Simulation summary

Compound & System & Functional & Remark & Closest bonding distance of adsorbate O to surface Hf [Å] & Closest H···O hydrogen-bonding contact from adsorbate O-H to the acceptor O [Å] & Largest adsorption-induced change in O-H bond length [Å] & Largest change in oxygen-oxygen bond length on adsorption [Å] \\
\hline
H2O2 adsorbed on bare monoclinic HfO2(001) & coverage 0.95 per nm², intact & r2SCAN+rVV10 & the surface is metastable, as it has a lower form; at best metastable, as a reacted form is lower in r2SCAN+rVV10; a bond of the surface opens & 2.19 & 1.47 & 0.079 & -0.005 \\